{"formula": "monoclinic Hg9Be2MgS6Te6", "sg": "Cm", "xc": "PBEsol", "mixing energy relative to BeHg3S2Te2 and MgHg3S2Te2 in the R3m structure [meV atom⁻¹]": -6.992}